First-principles data

[r2SCAN meta-GGA] Y5CS5 [#2], point defect C(i)^{0}, 33-site supercell, all Δμ = 0 relative to the elemental phases: energy of formation = -0.4 eV
[HSE06 hybrid DFT] BaTeI [C2/m], S substituting for I, 1 in 10: calculated energy gap between occupied and unoccupied states = 0.000 eV
[HSE06 hybrid DFT] Nb2MoCo [#225]: net magnetization = 0.3 μB per atom
[r2SCAN meta-GGA] YTlSeTe [R3m], neutral Se interstitial, 28-atom cell: largest displacement magnitude among host-lattice atoms = 1.295 Å
[DFT (PBEsol)] HfNiP [#62], vanadium substitutional on hafnium, 1 out of 8: substitution energy = 1.2 eV
[PBEsol+SOC] EuAg5 [#191]: near-Fermi-level density of states (DOS, window half-width ≈ 0.4 eV) = 1.256 states/eV per atom, largest single-site spin moment (m_max) = 6.553 μ_B, largest magnitude of the atomic orbital moment μ_L = 0.358 μ_B
[SevenNet-0 (machine-learned potential)] ordered Ta0.25Nb0.75Mo [#47], point defect Mo(Nb)^{0} (site 1 of 2), 32-site supercell, all Δμ = 0 relative to the elemental phases: energy of formation = 0.3 eV
[r2SCAN meta-GGA] Pd6Sb2P [#157], point defect V(Pd)^{0} (11-fold site), 27-atom supercell: average outward displacement of the defect's nearest neighbors = 0.006 Å, largest displacement magnitude among host-lattice atoms = 0.321 Å
[DFT-LDA] ordered Sn0.2Ge0.2Si0.6 [#12], point defect V(Sn)^{0}, 30-site supercell, all Δμ = 0 relative to the elemental phases: energy of formation = 1.7 eV
[DFT (PBEsol)] ordered FeCoPd2As1.5P0.5 [#42]: near-Fermi-level density of states (DOS, window half-width ≈ 0.4 eV) = 0.846 states/eV per atom, G_Hill = 48.77 GPa, E_Hill = 134.8 GPa, highest Γ-point phonon frequency of the simulation cell = 427.4 1/cm, energy relative to the composition-weighted average of FeCoPd2P2 and FeCoPd2As2 in their P-4m2 forms = 4.458 meV/atom, Poisson's ratio (Voigt–Reuss–Hill average) = 0.381
[rev-vdW-DF2] Nb2W8Mo [C2/m]: calculated band gap E_g = 0.0 eV
[HSE06 hybrid DFT] (101) Ti2Cr surface [#139], t_film = 11.6 Å: near-Fermi-level density of states (DOS, window half-width ≈ 0.2 eV) = 0.879 states/eV per atom
[HSE06 hybrid DFT] ScInMnSe3 [#63], point defect Pb(In), 1 out of 6 (remark: not the ground state; doubtful: it includes the strain energy of another functional's geometry): substitution energy = 0.5 eV
[WC] BiGaO2S [#99], point defect As(S), 1 out of 6 (remark: doubtful: it includes the strain energy of another functional's geometry): substitution energy = 2.6 eV
[DFT (PBEsol)] ordered Cd0.8Hg0.2S0.8Se0.2 [#8]: average electron effective mass = 0.07 m_0
[r2SCAN+D3(BJ)] Br4ICl3 [#44] (remark: doubtful): m_h* (harmonic average over directions) = 1.503 m_0
[HSE06 hybrid DFT] YRh2B2C, (100)-oriented slab, ~8 Å thick, outermost Rh replaced by Ir (remark: doubtful): work function φ = 4.5 eV
[HSE06 hybrid DFT] (111) niobium metal surface [#227], t_film = 11.0 Å (remark: doubtful: it includes the strain energy of another functional's geometry): surface energy = 2.6 J m-2; vs measured: Nb (Im-3m): mean surface energy = 2.1 J/m² (high temperature, printed temperature unit doubtful)
[HSE06 hybrid DFT] CsAu2P [#63]: calculated band gap E_g = 1.7 eV
[DFT (PBEsol)] LaSc3N2O3 [#8] (remark: doubtful): m_h* (harmonic average over directions) = 1.028 m_0
[HSE06 hybrid DFT] La8Ge5As [#82], point defect V(Ge)^{0} (site 2 of 2), 28-atom supercell: near-Fermi-level density of states (DOS, window half-width ≈ 0.4 eV) = 0.686 states/eV per atom
[HSE06 hybrid DFT] BaGa3, (10-11) film, about 7 Å thick, with Ge for the outermost Ga (remark: doubtful: this k-mesh is coarse for a metal): work function φ = 3.5 eV
[r2SCAN+D3(BJ)] ordered PtSe1.8Te0.2 [#156]: cell parameter a = 3.762 Å, lattice constant c = 26.11 Å
[DFT (PBEsol)] (11-20) Ir2CoPt surface [#160], t_film = 5.4 Å: near-Fermi-level density of states (DOS, window half-width ≈ 0.2 eV) = 1.428 states/eV per atom, spin polarisation in the vicinity of the Fermi level = -12.76 %, largest single-site spin moment (m_max) = 1.894 μ_B
[SevenNet-0 (machine-learned potential)] quaternary Heusler CrFeCoGe [#216]: formation energy per atom = -0.2 eV/atom
[r2SCAN meta-GGA] (11-20) FeCoPtNi surface [#160], t_film = 5.2 Å: work function φ = 4.6 eV
[BEEF-vdW] Hf4CuP [#124]: near-Fermi-level density of states (DOS, window half-width ≈ 0.4 eV) = 0.832 states/eV per atom
[r2SCAN+rVV10] W5Mo7 [#10], vanadium substitutional on molybdenum (site 4 of 4), 1 out of 14: substitution energy = -0.5 eV
[DFT (PBEsol)] Hf2MnCo3 [#166], point defect Cu(Co), 1 out of 12: substitution energy = 0.6 eV
[r2SCAN+D4] AlBN2 [#44], point defect In(B) (site 3 of 3), with 25% indium: calculated widest gap in the density of states around E_F = 1.758 eV, calculated energy gap between occupied and unoccupied states = 1.758 eV
[HSE06 hybrid DFT] Ti2AlN [P63/mmc]: near-Fermi-level density of states (DOS, window half-width ≈ 0.4 eV) = 0.333 states/eV per atom
[HISS+SOC] (100) In5GaSb6 surface [#5], t_film = 6.8 Å: CBM depth below vacuum = 4.2 eV